Computed values

gaseous CoF(NH2) (name: amidofluorocobalt) was studied in binary-encounter-Bethe (BEB) theory on Hartree-Fock orbitals with an ωB97M-V threshold (remark: not checked against measurements), where its total electron-impact ionization cross section at 10 eV equals 0.0129 Å².

gaseous GeCl2(NEt2) (name: dichloro(diethylamido)germanium) was studied in binary-encounter-Bethe (BEB) theory on G0W0 levels//ωB97X-D3(BJ) (remark: not checked against measurements), where its total electron-impact ionization cross section at 10 eV equals 0.247 Å², its total electron-impact ionization cross section at 12 eV equals 0.879 Å², its total electron-impact ionization cross section at 15 eV equals 3.59 Å², its total electron-impact ionization cross section at 20 eV equals 9.24 Å², its total electron-impact ionization cross section at 30 eV equals 17.2 Å² and its total electron-impact ionization cross section at 50 eV equals 23.3 Å².

Within binary-encounter-Bethe (BEB) theory on G0W0 levels//ωB97X-D3(BJ), gaseous PtCp(OH) (name: (cyclopentadienyl)(hydroxo)platinum) (remark: not checked against measurements) is found to have a total electron-impact ionization cross section at 10 eV of 0.589 Å², a total electron-impact ionization cross section at 12 eV of 1.96 Å², a total electron-impact ionization cross section at 15 eV of 4.46 Å², a total electron-impact ionization cross section at 20 eV of 8.92 Å², a total electron-impact ionization cross section at 30 eV of 15.2 Å² and a total electron-impact ionization cross section at 50 eV of 20.3 Å².

gaseous IrH2F (name: fluorodihydridoiridium) was studied in binary-encounter-Bethe (BEB) theory on G0W0 levels//ωB97X-D3(BJ) (remark: not checked against measurements), where its total electron-impact ionization cross section at 10 eV equals 0.0574 Å², its total electron-impact ionization cross section at 12 eV equals 0.591 Å², its total electron-impact ionization cross section at 15 eV equals 1.56 Å², its total electron-impact ionization cross section at 20 eV equals 3.58 Å², its total electron-impact ionization cross section at 30 eV equals 6.18 Å² and its total electron-impact ionization cross section at 50 eV equals 8.24 Å².

gaseous MoClBr (name: bromochloromolybdenum) was studied in binary-encounter-Bethe (BEB) theory on G0W0 levels//ωB97X-D3(BJ) (remark: not checked against measurements), where its total electron-impact ionization cross section at 10 eV equals 0.188 Å², its total electron-impact ionization cross section at 12 eV equals 0.984 Å², its total electron-impact ionization cross section at 15 eV equals 3.42 Å², its total electron-impact ionization cross section at 20 eV equals 6.83 Å², its total electron-impact ionization cross section at 30 eV equals 10.8 Å² and its total electron-impact ionization cross section at 50 eV equals 13.4 Å².

Within binary-encounter-Bethe (BEB) theory on G0W0 levels//ωB97X-D3(BJ), gaseous RuF2(NH2) (name: amidodifluororuthenium) (remark: not checked against measurements; a ground state's spin is unsure) is found to have a total electron-impact ionization cross section at 10 eV of 0.0665 Å², a total electron-impact ionization cross section at 12 eV of 0.481 Å², a total electron-impact ionization cross section at 15 eV of 1.37 Å², a total electron-impact ionization cross section at 20 eV of 3.51 Å², a total electron-impact ionization cross section at 30 eV of 6.68 Å² and a total electron-impact ionization cross section at 50 eV of 9.63 Å².

gaseous ScCl2(NEt2) (name: dichloro(diethylamido)scandium) was studied in binary-encounter-Bethe (BEB) theory on Hartree-Fock orbitals with an ωB97M-V threshold (remark: not checked against measurements), where its total electron-impact ionization cross section at 10 eV equals 0.292 Å², its total electron-impact ionization cross section at 12 eV equals 0.648 Å², its total electron-impact ionization cross section at 15 eV equals 2.87 Å², its total electron-impact ionization cross section at 20 eV equals 7.71 Å², its total electron-impact ionization cross section at 30 eV equals 14.7 Å² and its total electron-impact ionization cross section at 50 eV equals 20.5 Å².

gaseous Co(CO)3(NO) (name: tricarbonyl(nitrosyl)cobalt) was studied in binary-encounter-Bethe (BEB) theory on Hartree-Fock orbitals with an ωB97M-V threshold (remark: not checked against measurements; its ionization threshold is unsure; spin-contaminated), where its total electron-impact ionization cross section at 10 eV equals 0.318 Å², its total electron-impact ionization cross section at 12 eV equals 0.677 Å², its total electron-impact ionization cross section at 15 eV equals 1.21 Å² and its total electron-impact ionization cross section at 20 eV equals 2.55 Å².